First-principles data

bare AlN(10-10) surface, surface Al atom (bonded to 3 N, and to C of the adsorbate; 0.1 Å above the adsorbate-free surface's top heavy atom) beside the adsorbed product of the step ZnEt2 → ZnEt* + Et*, coverage 1.08 per nm² by r2SCAN+rVV10 (remark: the product may have lower forms) → shortest Al-N bond distance 1.90 Å, maximum bond distance r_max(Al–N) 1.91 Å, surface–adsorbate Al–C bond length 2.01 Å